gas-phase protolytic ligand exchange between HfCl4 and CH3CH(CH3)OH forming Hf(CH3CH(CH3)O)Cl3 and HCl by transition-state theory with Eckart tunneling on PBE0-D3(BJ)//ωB97X-D3(BJ) (remark: the same calculation in ωB97M-V missed its lab check on rates) → log₁₀ of the second-order rate constant (cm³ molecule⁻¹ s⁻¹) in the infinite-pressure limit at 100 °C -13.6, log₁₀ of the second-order rate constant (cm³ molecule⁻¹ s⁻¹) in the infinite-pressure limit at 200 °C -13.8, log₁₀ of the second-order rate constant (cm³ molecule⁻¹ s⁻¹) in the infinite-pressure limit at 300 °C -14.0, log₁₀ of the second-order rate constant (cm³ molecule⁻¹ s⁻¹) in the infinite-pressure limit at 400 °C -14.0
gas-phase oxidative-addition pathway from MoBr4 + CH3CH2I to Mo(C2H5)Br4I by transition-state theory with Eckart tunneling on PBE0-D3(BJ)//ωB97X-D3(BJ) (ωB97X-V for some structures) (remark: the same calculation in ωB97M-V missed its lab check on rates; spin-contaminated; needs a change of spin, so may be far slower; may be far slower at low pressure; a path in another spin may be far faster; backside and radical paths weren't searched) → log10(k_∞/cm³ molecule⁻¹ s⁻¹) at 100 °C on the singlet surface -36.0, log10(k_∞/cm³ molecule⁻¹ s⁻¹) at 200 °C on the singlet surface -31.6, log10(k_∞/cm³ molecule⁻¹ s⁻¹) at 300 °C on the singlet surface -28.6, log10(k_∞/cm³ molecule⁻¹ s⁻¹) at 400 °C on the singlet surface -26.5
gas-phase protolytic ligand exchange between In(CH3)3 and CH3CH(CH3)OH forming In(CH3CH(CH3)O)(CH3)2 and CH4 by transition-state theory with Eckart tunneling on CCSD(T)//ωB97X-D3(BJ) (remark: the same calculation in ωB97M-V missed its lab check on rates; its basis overbinds saddles with such heavy atoms, so the barrier is probably too low) → log₁₀ of the second-order rate constant (cm³ molecule⁻¹ s⁻¹) in the infinite-pressure limit at 100 °C -18.7, log₁₀ of the second-order rate constant (cm³ molecule⁻¹ s⁻¹) in the infinite-pressure limit at 200 °C -18.1, log₁₀ of the second-order rate constant (cm³ molecule⁻¹ s⁻¹) in the infinite-pressure limit at 300 °C -17.7, log₁₀ of the second-order rate constant (cm³ molecule⁻¹ s⁻¹) in the infinite-pressure limit at 400 °C -17.3
reaction of W(CH3)6 with HCOOH to form W(HCOO)(CH3)5 and CH4 in the gas phase by transition-state theory with Eckart tunneling on PW6B95-D3(BJ)//ωB97X-D3(BJ) (remark: the same calculation in ωB97M-V missed its lab check on rates) → log₁₀ of the second-order rate constant (cm³ molecule⁻¹ s⁻¹) in the infinite-pressure limit at 100 °C -18.7, log₁₀ of the second-order rate constant (cm³ molecule⁻¹ s⁻¹) in the infinite-pressure limit at 200 °C -18.2, log₁₀ of the second-order rate constant (cm³ molecule⁻¹ s⁻¹) in the infinite-pressure limit at 300 °C -17.9, log₁₀ of the second-order rate constant (cm³ molecule⁻¹ s⁻¹) in the infinite-pressure limit at 400 °C -17.6
the gas-phase protolysis GeCl3NH2 + NH3 → GeCl2(NH2)2 + HCl by transition-state theory with Eckart tunneling on ωB97M-V//ωB97X-D3(BJ) (remark: this method missed its lab check on rates) → log₁₀ of the second-order rate constant (cm³ molecule⁻¹ s⁻¹) in the infinite-pressure limit at 100 °C -19.4, log₁₀ of the second-order rate constant (cm³ molecule⁻¹ s⁻¹) in the infinite-pressure limit at 200 °C -18.3, log₁₀ of the second-order rate constant (cm³ molecule⁻¹ s⁻¹) in the infinite-pressure limit at 300 °C -17.5, log₁₀ of the second-order rate constant (cm³ molecule⁻¹ s⁻¹) in the infinite-pressure limit at 400 °C -17.0
gas-phase protolysis Ru(acac)3 + HI → Ru(acac)2I + Hacac, Hacac: acetylacetone (enol), acac: acetylacetonate by transition-state theory with Eckart tunneling on PBE0-D3(BJ)//ωB97X-D3(BJ) (remark: the same calculation in ωB97M-V missed its lab check on rates) → log₁₀ of the second-order rate constant (cm³ molecule⁻¹ s⁻¹) in the infinite-pressure limit at 100 °C -22.3, log₁₀ of the second-order rate constant (cm³ molecule⁻¹ s⁻¹) in the infinite-pressure limit at 200 °C -20.6, log₁₀ of the second-order rate constant (cm³ molecule⁻¹ s⁻¹) in the infinite-pressure limit at 300 °C -19.5, log₁₀ of the second-order rate constant (cm³ molecule⁻¹ s⁻¹) in the infinite-pressure limit at 400 °C -18.7
gas-phase oxidative-addition pathway from Ru(CO)4 + H2S to RuH(SH)(CO)4 by transition-state theory with Eckart tunneling on PBE0-D3(BJ)//ωB97X-D3(BJ) (remark: the same calculation in ωB97M-V missed its lab check on rates; overstated, as the saddle lies below the reactants; may be far slower at low pressure) → log₁₀ of the second-order rate constant (cm³ molecule⁻¹ s⁻¹) in the infinite-pressure limit at 100 °C -9.8, log₁₀ of the second-order rate constant (cm³ molecule⁻¹ s⁻¹) in the infinite-pressure limit at 200 °C -10.4, log₁₀ of the second-order rate constant (cm³ molecule⁻¹ s⁻¹) in the infinite-pressure limit at 300 °C -10.9, log₁₀ of the second-order rate constant (cm³ molecule⁻¹ s⁻¹) in the infinite-pressure limit at 400 °C -11.2
the gas-phase oxidative addition Pt(CH3)2 + H2S → PtH(CH3)2(SH) by transition-state theory with Eckart tunneling on r2SCAN-D4//ωB97X-D3(BJ) (remark: the same calculation in ωB97M-V missed its lab check on rates; overstated, as the saddle lies below the reactants; may be far slower at low pressure) → log₁₀ of the second-order rate constant (cm³ molecule⁻¹ s⁻¹) in the infinite-pressure limit at 100 °C -9.4, log₁₀ of the second-order rate constant (cm³ molecule⁻¹ s⁻¹) in the infinite-pressure limit at 200 °C -9.3, log₁₀ of the second-order rate constant (cm³ molecule⁻¹ s⁻¹) in the infinite-pressure limit at 300 °C -9.3, log₁₀ of the second-order rate constant (cm³ molecule⁻¹ s⁻¹) in the infinite-pressure limit at 400 °C -9.4
gas-phase protolysis Ru(Me-amd)2(CO)2 + CH3CH(CH3)OH → Ru(CH3CH(CH3)O)(Me-amd)(CO)2 + HMe-amd, HMe-amd: N,N'-dimethylacetamidine, Me-amd: N,N'-dimethylacetamidinate by transition-state theory with Eckart tunneling on PW6B95-D3(BJ)//ωB97X-D3(BJ) (remark: the same calculation in ωB97M-V missed its lab check on rates) → log₁₀ of the second-order rate constant (cm³ molecule⁻¹ s⁻¹) in the infinite-pressure limit at 100 °C -24.0, log₁₀ of the second-order rate constant (cm³ molecule⁻¹ s⁻¹) in the infinite-pressure limit at 200 °C -21.0, log₁₀ of the second-order rate constant (cm³ molecule⁻¹ s⁻¹) in the infinite-pressure limit at 300 °C -20.0, log₁₀ of the second-order rate constant (cm³ molecule⁻¹ s⁻¹) in the infinite-pressure limit at 400 °C -19.4
gas-phase formation of WH(O)F3 and SiF(CH3)3 from WOF4 and SiH(CH3)3 via ligand exchange by transition-state theory with Eckart tunneling on PBE0-D3(BJ)//ωB97X-D3(BJ) (remark: not checked against measurements) → log₁₀ of the second-order rate constant (cm³ molecule⁻¹ s⁻¹) in the infinite-pressure limit at 100 °C -23.1, log₁₀ of the second-order rate constant (cm³ molecule⁻¹ s⁻¹) in the infinite-pressure limit at 200 °C -21.3, log₁₀ of the second-order rate constant (cm³ molecule⁻¹ s⁻¹) in the infinite-pressure limit at 300 °C -20.2, log₁₀ of the second-order rate constant (cm³ molecule⁻¹ s⁻¹) in the infinite-pressure limit at 400 °C -19.4
the gas-phase ligand exchange Hf(CH3O)4 + SiH2Cl2 → Hf(CH3O)3Cl + SiH2ClOCH3 by transition-state theory with Eckart tunneling on ωB97M-V//ωB97X-D3(BJ) (remark: not checked against measurements; overstated, as the saddle lies below the reactants) → log₁₀ of the second-order rate constant (cm³ molecule⁻¹ s⁻¹) in the infinite-pressure limit at 100 °C -12.2, log₁₀ of the second-order rate constant (cm³ molecule⁻¹ s⁻¹) in the infinite-pressure limit at 200 °C -12.9, log₁₀ of the second-order rate constant (cm³ molecule⁻¹ s⁻¹) in the infinite-pressure limit at 300 °C -13.2, log₁₀ of the second-order rate constant (cm³ molecule⁻¹ s⁻¹) in the infinite-pressure limit at 400 °C -13.4
reaction of CrO2Cl2 with HI to form CrO2ClI and HCl in the gas phase by transition-state theory with Eckart tunneling on PW6B95-D3(BJ)//ωB97X-D3(BJ) (remark: the same calculation in ωB97M-V missed its lab check on rates) → log₁₀ of the second-order rate constant (cm³ molecule⁻¹ s⁻¹) in the infinite-pressure limit at 100 °C -23.5, log₁₀ of the second-order rate constant (cm³ molecule⁻¹ s⁻¹) in the infinite-pressure limit at 200 °C -21.3, log₁₀ of the second-order rate constant (cm³ molecule⁻¹ s⁻¹) in the infinite-pressure limit at 300 °C -19.8, log₁₀ of the second-order rate constant (cm³ molecule⁻¹ s⁻¹) in the infinite-pressure limit at 400 °C -18.8